Calculated properties

Calculations on neutral In on the Bi site in tetragonal In₉SnBi₂ in P4/mmm (vs. pure elements, 24 atoms/cell) with HSE06 (remark: doubtful: it includes the strain energy of another functional's geometry) yield a ΔE_f of -0.1 eV.
Calculations on neutral Al on the Mg site (10-fold site) in tetragonal BaMg₈Al₄ in I4/mmm (vs. pure elements, 52 atoms/cell) with PBEsol yield a ΔE_f of 0.0 eV.